rev-vdW-DF2 on r²SCAN+rVV10 geometries run on amorphous SiBCN with 8 at.% H (Si₂₈B₂₄N₅₄C₈H₁₀ model), reaction B-N + H2O → B-OH + H-N of one molecule with one B-N bond, one site selected for a low TS, d(B–N) = 1.46 Å, neighbors: 2 N + 1 C (attacked B), 1 B + 2 Si (leaving N), angles to the bond at N = 109°, 114° (remark: not checked against measurements; the glass is a bond-switching model; this glass's gap and easiest reactions may be those of defects) finished: relative energy ΔE of the reactant complex (free gas + empty glass = 0) = -0.71 eV
rev-vdW-DF2 run on CH₃CHCHC* → CH₂CHCHC* + H* on the Al-terminated θ-CuAl₂(001) surface (remark: this method missed its lab check) finished: activation energy (E_a) relative to the adsorbed reactant state = 1.22 eV
B2GP-PLYP-D3(BJ)//ωB97X-D3(BJ) run on the gas-phase dissociation Ge(allyl)Cl3 → Ge(allyl)Cl2 + Cl (remark: not checked against measurements) finished: BDE at 0 K = 3.95 eV
r²SCAN+rVV10 run on polar Pca2_1 Hf₀.₅Zr₀.₅O₂(001) slab between the (110) faces of two molybdenum electrodes shorted together, 8 cation planes thick, ordered alloy, bcc Mo strained to fit the film, abrupt single-domain model, polarization counted from cubic fluorite, polarized from bottom to top, with one O moved from the film's outermost layer into the electrode at the bottom interface, one per 79 Å², neutral cell, planes counted from the interface that the polarization points away from (remark: not checked against measurements; the moved atom left the layer that it was put in) finished: out-of-plane polar cation–anion displacement δ_z in cation plane 2 = 0.27 Å, out-of-plane polar cation–anion displacement δ_z in cation plane 3 = 0.28 Å, out-of-plane polar cation–anion displacement δ_z in cation plane 4 = 0.29 Å, out-of-plane polar cation–anion displacement δ_z in cation plane 5 = 0.29 Å, out-of-plane polar cation–anion displacement δ_z in cation plane 6 = 0.29 Å, out-of-plane polar cation–anion displacement δ_z in cation plane 7 = 0.29 Å
hybrid DFT (HSE06) run on HfO2 [Pca21], F on O's site, on the O site with 3 Hf neighbours at a mean 2.10 Å, net spin 1 μB at charge 0 and 0 μB at charge -1, in a metastable form at charge 0 (remark: one charge is never the lowest (negative U); such values missed their lab check) finished: relaxation energy in charge state 0, from the equilibrium geometry of charge state -1 = 1.37 eV, HR factor, q = 0, starting at the q = -1 geometry = 61, effective phonon energy ħΩ in charge state 0, along the 0/-1 configuration coordinate = 19 meV, relaxation energy in charge state -1, from the equilibrium geometry of charge state 0 = 0.96 eV, HR factor, q = -1, starting at the q = 0 geometry = 36, effective phonon energy ħΩ in charge state -1, along the 0/-1 configuration coordinate = 21 meV
ωB97M-V//ωB97X-D3(BJ) run on gaseous TiClBr2⁺, cation of: dibromochlorotitanium finished: spin multiplicity of the ground state = 1
hybrid DFT (HSE06) run on vacant O site in a stack of (010)-oriented monoclinic HfO₂ between TiN(001) contacts with 3.7×10¹⁴ more O atoms per cm², monoclinic HfO₂ region, 6.7 Å away from the last atomic plane of the electrode at interface 2, bonded to 3×Hf, 9.4×10¹³ cm⁻² (remark: one site in one model; the charge is unsure) finished: equilibrium defect charge state at the electrode's Fermi level = 2 e
HSE06 on r²SCAN+rVV10 geometries run on a bilayer of H-WSTe (Te-W-S from the bottom) on WSe2 in AbA BcB stacking, sites lettered from the bottom, anions in capitals, strained to a common lattice (remark: not checked against measurements) finished: E_VBM(Γ) − E_vac (top side) = -6.170 eV, fraction of the VBM state localized on layer 1 from the bottom = 2 %, fraction of the VBM state localized on layer 2 from the bottom = 98 %, energy of the conduction band bottom at K with the top-side vacuum level set to zero = -5.061 eV, projected weight of the lowest-energy conduction band state on layer 1 from the bottom = 100 %, projected weight of the lowest-energy conduction band state on layer 2 from the bottom = 0.00 %